Simulation summary

Within DD-r²SCAN + one-dimensional multiphonon theory with HSE06 coupling, Zn$_\text{Si}$–C$_\text{i}$ in silicon (Si) (net spin moment: 1 μB for charge -1, 0 μB for charge -2, metastable defect configuration for charge -1) (remark: the same atoms are lower as another defect; such values missed their lab check badly, and real capture can be far faster) is found to have a direct non-radiative multiphonon capture cross-section for electrons at 300 K, defect initially in charge state -1 of 1.6e-16 cm².

The etch step (*N)2SiF2 + HCl(g) → (*N)SiClF2 + *NH (HCl breaking the Si-N back bond; once the site has reacted with 1 HF) on amorphous Si$_{3}$N$_{4}$ slab bearing 4.3 NH$_{2}$ and 4.3 NH per square nanometer of surface (reacting Si: initial d(Si-F) = 1.59, 1.60 Å, d(Si-N) = 1.71, 1.73 Å, 1.71 Å bond broken, 1.16 nm² supercell) was studied in r²SCAN+rVV10 (remark: not checked against measurements; one patch of a glass that a learned potential made; one site of one small amorphous model; the surface is metastable, as it has a lower form), where its energy change on forming the product from the separated reactants at the most favourable site identified equals -0.95 eV.

H interstitial in amorphous Sn-Zn-O (Sn:Zn = 2:1) (avg. over sites) was studied in DFT (r2SCAN) (remark: a learned potential made the glass; not checked against measurements), where its lowest single-hop barrier for proton transfer to another O, charge +1 equals 0.60 eV.

Within HSE06 ΔSCF on r²SCAN+rVV10 geometries, an N atom (bonded to 2 C and Hf, and to In of the surface; one of 2 alike) of intact adsorbed Hf(NMe2)4 on pristine InP(110) (θ = 0.68 nm⁻²) (remark: its lab check passed, but had no case like this) is found to have a N 1s binding energy (referenced to the vacuum level of the adsorbate-free surface, calibrated to one measured line) of 403.41 eV.

The etch step (*Si)SiH3 + *Ge-H → *Si-*Ge + SiH4(g) (SiH4 leaving, with a neighbour's H; once the site has reacted with 2 H2) on H-covered Si$_{0.5}$Ge$_{0.5}$(100) surface (2×1, 1 H on each dimer atom) (on the Si atom starting with three Si–H bonds (1.48, 1.49, 1.49 Å) and one Si–Si bond (2.35 Å), rupture of the 2.35 Å bond, 1.22 nm² per cell) was studied in r²SCAN+rVV10 (remark: not checked against measurements; may include the relief of strain in an etched pit; one random arrangement of the alloy), where its reaction energy with the products still on the surface, before desorption equals 1.76 eV.

An ordered alloy with Au substituting for 1 of 16 Mo atoms in molybdenum (Mo) (Im$\bar{3}$m) (uncharged Mo$_{15}$Au ordered cell, symmetry Pm-3m, pulled along [100] under uniaxial stress) was studied in DFT (r2SCAN), where its spacing of the Mo-Mo neighbours stretched most by the load at 0% strain in tension equals 3.221 Å, its spacing of the Mo-Mo neighbours stretched most by the load at 1% strain in tension equals 3.258 Å, its spacing of the Mo-Mo neighbours stretched most by the load at 2.5% strain in tension equals 3.314 Å, its spacing of the Mo-Mo neighbours stretched most by the load at 5% strain in tension equals 3.411 Å, its spacing of the Mo-Mo neighbours stretched most by the load at 7.5% strain in tension equals 3.508 Å and its spacing of the Mo-Mo neighbours stretched most by the load at 10% strain in tension equals 3.608 Å.

Within HSE06 ΔSCF, an O atom (bonded to 1 Al at 1.86 Å and 2 Ge at 1.91 to 1.93 Å; 4.2 Å from the defect's centre; 0.6 Å into the amorphous Al2O3 from the interface) at a Ge dangling bond (backed by three Ge) with N in place of the Ge (charge -2; 1.2 Å into the Ge from the interface) in a stack of Al$_{2}$O$_{3}$ film on the Ge(001) substrate (remark: atoms' shifts narrowly missed their lab check; one small model of the interface) is found to have an O 1s CLS vs. the same atom with the defect absent of -0.49 eV.

N on O's site next to Ta on Hf's site in HfZrO4 (Pc) (polar orthorhombic phase, Hf and Zr in alternate (001) planes, charge -1, spin 1/2, on the O site with 2 Hf and 2 Zr at a mean 2.19 Å, about C1 symmetry, nucleus: N with 1 Ta at 2.03 Å, 2 Zr at 2.09 to 2.19 Å and 1 Hf at 2.21 Å, part of the defect, 2.03 Å from the atom with the most spin) was studied in hybrid DFT (HSE06), where its ¹⁴N HFC principal value A$_{ii}$ (lowest in magnitude) equals -0.15 MHz, its intermediate-magnitude principal value of the ¹⁴N hyperfine tensor equals -2.90 MHz, its A(¹⁴N) principal value (largest in magnitude) equals -3.85 MHz and its core spin-polarisation contribution to the ¹⁴N Fermi contact term equals 0.10 MHz.

Within LAK on r²SCAN geometries, a Ga atom (bonded to 4 O at 1.78 to 1.90 Å) in amorphous In-Ga-Zn oxide (In:Ga:Zn = 1:4:1) (defect-free, quenched sample 4) (remark: such values missed their lab check; a learned potential made the glass; the sign means little, as η is near 1) is found to have a gallium-71 quadrupolar coupling C_Q of -22.5 MHz.

Within HSE06-D3(BJ)//r²SCAN+rVV10, the etch step (*O)SiF3 + ClF3(g) → *OClF2 + SiF4(g) (ClF3 breaking the last Si-O back bond; once the site has reacted with 2 HF) on α-cristobalite SiO2(101) with 4.9 F per nm² (1.63 nm² cell) (remark: not checked against measurements; a better way to the gas may need less; other bonds change too) is found to have a desorption energy of the gas-phase product of 0.24 eV.

a regular Si-O bond near the interface of HfO2/SiO2 on Si(110) (1.0 Å into the amorphous SiO2 from interface 1, the upper (110) face of Si against SiO2, total charge 0, reaction: among the atoms of Si-O + H2O, a step that breaks O-H and forms O-H, O-Hf and Si-O) was studied in RPBE + transition-state theory with a kT/h prefactor (remark: one path at one site in one model; a more direct path may be much lower; may include a change elsewhere in the stack; not checked against measurements), where its log10 of the ZPE-corrected forward rate constant in s⁻¹ at 125 °C equals 5.5, its log10 of the ZPE-corrected forward rate constant in s⁻¹ at 400 °C equals 8.8, its log10 of the ZPE-corrected reverse rate constant in s⁻¹ at 125 °C equals 10.6 and its log10 of the ZPE-corrected reverse rate constant in s⁻¹ at 400 °C equals 11.8.

The point defect Vac$_\text{Sn}$ in cassiterite (stannic oxide) (net magnetization 2 μB (q = -2), 1 μB (q = -3)) was studied in DD-r²SCAN (remark: one charge is never the lowest (negative U); such barriers missed their lab check, and real ones can be far lower), where its classical barrier for electron capture at charge state -2 (configuration-coordinate diagram) equals 0.02 eV, its nonradiative electron capture barrier in the Marcus approximation, charge state -2 before capture equals 0.01 eV and its non-radiative hole-capture barrier by Marcus theory, starting from charge state -3 equals 0.45 eV.

A Zn atom (neighbours O at 1.98, 1.98 and 2.00 Å; H at 1.69 Å; nearest metal Zn at 2.92 Å; 1.69 Å from the defect) at an O vacancy holding two H (charge +2; as one H on metal and a hydroxyl; the missing O was bonded to 2 In and 2 Zn; nearest metals Zn at 1.9 Å, Zn at 1.9 Å, In at 2.6 Å, In at 2.9 Å and Zn at 3.3 Å) in indium zinc oxide (amorphous, 1 In per 5 Zn) was studied in HSE06 ΔSCF on r²SCAN geometries (remark: not checked against measurements; a learned potential made the glass; without the cell's charged background, about 0.2 eV higher per unit of positive charge), where its Zn 2p binding energy relative to the average for zinc in the defect-free film equals 0.12 eV.

Within HSE06 on r²SCAN geometries, an O atom (bonded to 1 In and 3 Zn; 3.70 Å from the defect) at interstitial H (charge -1; as a hydroxyl; nearest metals Zn at 2.5 Å, In at 2.6 Å, In at 2.6 Å, In at 2.7 Å and In at 3.1 Å) in indium zinc oxide (amorphous, 5 In per 1 Zn) (remark: such values missed their lab check; a learned potential made the glass; it may ionize in a larger cell; metals trap two of the electrons, and in HSE06 such forms are almost never as stable as charge +1; includes a lasting rearrangement of the glass) is found to have a C_Q (e²qQ/h) of ¹⁷O of -1.52 MHz.

Within hybrid DFT (HSE06), a vacant Si site near the boundary between Si$_{3}$N$_{4}$ and a Si(111) substrate (1.7 Å on the Si side of interface 1, site bonded to 4 Si atoms) (remark: one site in one model) is found to have a net spin moment, q = -2 of 0.00 Bohr magnetons and a R$_{min}$(Si-Si) across the vacancy (charge -2) of 2.52 Å.

Within r²SCAN-D4//ωB97X-D3(BJ), the gas-phase proton-transfer reaction MoBr$_{4}$ + H$_{2}$O$_{2}$ → Mo(OOH)Br$_{3}$ + HBr (remark: the same calculation in ωB97M-V missed its lab check on activation energies) is found to have a Δ‡H at 298 K (triplet PES, referenced to separated reactants) of -3.6 kJ/mol.

The reaction Ga-O + H2 → Ga-H + H-O of one molecule with one Ga-O bond in Ga$_{2}$O$_{3}$ glass (attack on Ga bonded to 5 O, cleaving one typical 1.92 Å bond to O that links 3 Ga, at 113° and 115° to that bond) was studied in r²SCAN+rVV10 (remark: a learned potential made the glass; reducing the cations instead may be far more favourable; a higher saddle may lie on the way), where its ZPE correction to the barrier measured from the separated reactants (free gas and empty glass) equals 0.14 eV.

Within PBEsol on HSE06 geometries, Rh on Ti's site in tetragonal SrTiO3 (I4/mcm) (charge +1, spin 1, about C1 symmetry, nucleus: O with 1 Ti at 1.92 Å, 1 Rh at 1.99 Å and 2 Sr at 2.71 Å, 1.99 Å from the atom with the most spin) (remark: some of the distortion may be the host's own) is found to have a ¹⁷O hyperfine coupling (A$_{xx}$ + A$_{yy}$ + A$_{zz}$)/3 of -0.05 MHz, an electron–nuclear dipolar coupling constant T for ¹⁷O (A∥ = A$_{iso}$ + 2T) of -2.31 MHz, a ¹⁷O NQCC of -4.84 MHz and a N↑ − N↓ in the atom's Voronoi cell of 0.027 electrons.

An O atom (neighbours Ga at 1.84 Å (which has 4 O), Zn at 1.90 Å (4 O), Zn at 1.94 Å (4 O)) in gallium zinc oxide (amorphous, 1 Ga per 1 Zn) (pristine, quenched model 8, 1 eV broadening, energies calibrated against the measured ZnO peak) was studied in LAK with a full core hole on r²SCAN geometries (remark: not checked against measurements; a learned potential made the glass), where its O K-edge σ$_{abs}$ at peak 1 of 2 equals 1.23 Mb and its O K-edge XAS intensity at the top of peak 2 of 2 (as a cross section) equals 0.46 Mb.

Within r²SCAN+rVV10, Ce-substituted Pca2₁ Hf$_{0.5}$Zr$_{0.5}$O$_{2}$, 12.5% of cation sites ((001) film, +2% biaxial strain, one Hf$_{14}$Zr$_{14}$Ce$_{4}$O$_{64}$ SQS, lowest-barrier unconstrained switching path found, 32 f.u.) (remark: not checked against measurements; the path passes a structure below both polar states) is found to have a ferroelectric switching energy barrier of 13.0 meV per formula unit.

Within r²SCAN on HSE06 geometries, Ag on Zn's site next to Na on Zn's site in wurtzite ZnO (P63mc) (charge 0, spin 1, about Cs symmetry, nucleus: Zn with 4 O at 1.95 to 2.02 Å, 3.25 Å from the atom with the most spin, mean of 2 alike) is found to have a C$_{Q}$(⁶⁷Zn) of 10.9 MHz and a N↑ − N↓ in the atom's Voronoi cell of 0.007 electrons.

O migration toward the interior of NiSi at its Ni/Si-terminated (010) facet (lattice parameters ordered b < a < c, most weakly bound atom from the O adlayer of 5.2 atoms nm⁻² (3 per cell), remaining adatoms untouched on the surface, moving from its lowest-energy surface site down to its lowest-energy site at 0–2.15 Å depth) was studied in BEEF-vdW on rescaled rev-vdW-DF2 geometries (remark: not checked against measurements; a lower route may have been missed), where its overall activation energy (no ZPE) equals 2.23 eV.

Vac$_\text{O}$–H$_\text{i}$ in anatase (titania) (defect charge +1, point group C2v) was studied in PBEsol at r²SCAN's lattice (remark: the H fills the vacancy), where its mean bond length d_H–Ti from the defect H to its 3 nearest Ti atoms (72-atom host supercell, 1×1×1 k-mesh) equals 2.048 Å.

The recoil ejection of Ru from the surface of clean Ru(10$\bar{1}$0) surface (PKA: outermost Ru, 8 Ru-Ru bonds to the surface, recoil energy 17.2 eV at polar angle 50° from the outward normal, random unblocked azimuth, 0.92 nm² cell, 0 K, single MD trajectory) was studied in r²SCAN molecular dynamics, where its peak retarding force on the recoiling ruthenium atom equals 3.07 eV/Å, its vertical rise Δz of Ru at maximum force equals 2.02 Å, its zenith angle of the direction of travel as the ejected Ru clears the surface equals 80 deg, its parallel kinetic energy E$_{∥}$ of Ru on clearing the surface equals 8.54 eV, its kinetic energy of the substrate when Ru clears the surface equals 0.52 eV and its maximum substrate atom displacement at the moment of Ru escape equals 0.15 Å.

CH2CHCHC adsorbed on Co(0001) was studied in optB88-vdW//rev-vdW-DF2 (remark: the same calculation in rev-vdW-DF2 missed its lab check), where its formation energy relative to CH$_{4}$(g) and H$_{2}$(g) equals 3.87 eV.

Within r²SCAN+rVV10, the etch step SOCl2(g) → Cl (on 1 Mg) + SOCl (on 2 Mg and 1 O), with the surface's Mg-O parted (SOCl2 breaking its S-Cl bond) on bare MgO(100) (1.41 nm² cell) (remark: so low a frequency is only rough) is found to have a transition-state imaginary frequency ν‡ (lower limit) of 99 1/cm.

Within r²SCAN ΔSCF, an O atom (neighbours In at 2.07 Å (which has 5 O), In at 2.15 Å (5 O), In at 2.21 Å (6 O), In at 2.30 Å (6 O)) in In$_{2}$O$_{3}$ in the amorphous phase (defect-free quenched configuration #5) (remark: not checked against measurements; a learned potential made the glass) is found to have an O 1s binding energy relative to the average for oxygen in the defect-free film of 0.24 eV.

Ir dissolved in elemental silver (Ag) (Fm$\bar{3}$m) was studied in PBEsol on r²SCAN geometries (remark: the same calculation in r2SCAN missed its lab check on differences between solutes), where its equilibrium vacancy-mechanism diffusion activation energy Q, measured from its lowest-energy site equals 2.50 eV.

Within hybrid DFT (HSE06), Zr on Al's site next to Zr on Al's site in alpha-Al2O3 (R-3c) (charge -1, spin 1/2, about Ci symmetry, nucleus: Al with 6 O at 1.85 to 2.00 Å, 2.91 Å from the atom with the most spin, mean of 2 alike) (remark: the isotropic part lacks core polarization) is found to have an isotropic component of the aluminum-27 hyperfine interaction of 7.61 MHz and a b(²⁷Al) = (A$_{∥}$ − A$_{iso}$)/2 of 0.38 MHz.

Within DFT (r2SCAN), an O atom (bonded to 1 In and 3 Zn; 3.99 Å from the defect) at an O vacancy holding two H (charge +2; as one H on metal and a hydroxyl; the missing O was bonded to 2 In and 2 Zn; nearest metals In at 2.1 Å, Zn at 2.1 Å, Zn at 2.4 Å, In at 2.8 Å and Zn at 3.0 Å) in amorphous In-Zn oxide (In:Zn = 1:2) (remark: not checked against measurements; a learned potential made the glass; without the cell's charged background, about 0.2 eV higher per unit of positive charge; with the core hole its sign may differ) is found to have an initial-state ΔBE(O 1s) vs. the O mean in the defect-free film of -0.57 eV and a defect-induced initial-state shift in the O 1s binding energy of the same atom of 0.08 eV.

Within transition-state theory with Eckart tunneling on ωB97M-V//ωB97X-D3(BJ), the gas-phase abstraction Ru(EtCp)(dmpd) + F → Ru(CH3C(CH2)CHC(CH2)CH2)(EtCp) + HF (dmpd: 2,4-dimethylpentadienyl) (remark: not checked against measurements; in ωB97M-V at 300 °C it's limited by collisions, so only an upper bound; overstated, as the saddle lies below the reactants) is found to have a log10 of the ratio of reaction rate to collision rate at 100 °C in the high-pressure limit of 0.0, a log10 of the ratio of reaction rate to collision rate at 200 °C in the high-pressure limit of 0.0, a log10 of the ratio of reaction rate to collision rate at 300 °C in the high-pressure limit of 0.0 and a log10 of the ratio of reaction rate to collision rate at 400 °C in the high-pressure limit of 0.0.

hafnium dioxide (HfO$_{2}$) (Pca2$_{1}$) (polar o-phase (b < c < a setting), (001)[100] shear, remaining stresses relaxed) was studied in DFT (r2SCAN), where its relative volume change at 1.4% shear strain equals 0.0 %, its relative volume change at 3.5% shear strain equals 0.2 %, its relative volume change at 5.2% shear strain equals 0.4 %, its relative volume change at 6.1% shear strain equals 0.5 %, its relative volume change at 7% shear strain equals 0.8 % and its relative volume change at 7.4% shear strain equals 0.9 %.